Computed values

Task: estimate the r2SCAN+D4 result for AlAu2Cu9 (P-3m1).
Answer: density of states within about 0.4 eV of the Fermi energy 0.294 states/eV per atom and mixing energy relative to AuCu3 and AlCu3 in the Pm-3m structure 20.53 meV per atom

Task: estimate the r2SCAN meta-GGA result for V3Si5Ge (C2).
Answer: E_f -0.4 eV/atom

Task: estimate the HSE12s result for ordered CdS0.4Se0.6 (Imm2).
Answer: calculated smallest valence-to-conduction band gap at the same k-point 1.744 eV

Task: estimate the DFT (PBEsol) result for ordered In0.5Al1.5Ru (P4/mmm).
Answer: density of states within about 0.2 eV of the Fermi energy 0.315 states/eV per atom

Task: estimate the r2SCAN+D3(BJ) result for ordered In0.5Ga0.5S (R3m) (-1% uniaxial strain parallel to [0001]) (remark: without LO-TO splitting).
Answer: highest optical phonon frequency at Γ 340 cm-1

Task: estimate the DFT-LDA result for LaAuSn (P6_3mc) (biaxially strained by -1% in the (0001) plane) (remark: doubtful: the average over energy may be far from the value at the Fermi level itself, and can even change the other way).
Answer: density of states within about 0.2 eV of the Fermi energy 0.353 states/eV per atom

Task: estimate the HSE06 hybrid DFT result for HfTiVN3 (Imm2) (remark: doubtful: a missing or small moment may come from starting with too little spin, or none).
Answer: density of states within about 0.2 eV of the Fermi energy 0.396 states/eV per atom

Task: estimate the N12 result for KCuS (Cmcm).
Answer: calculated smallest valence-to-conduction band gap at the same k-point 2.215 eV